DFT results

wurtzite AlN [P63mc], Cr on Al's site, neutral, 3 unpaired electrons
functional: DFT-HSE06
remark: from a small supercell, whose images affect the defect strongly
distance from Cr to N (the 2 nearest N): 1.95 Å
distance from Cr to N (the 3rd nearest N): 1.97 Å
distance from Cr to N (the 4th nearest N): 1.97 Å